Calculated properties

BEEF-vdW predicts that chalcopyrite SnZnAs2 has a single-crystal elastic constant C33 of 77.2 GPa, a single-crystal elastic constant C44 of 38.5 GPa and a single-crystal elastic constant C66 of 38.5 GPa.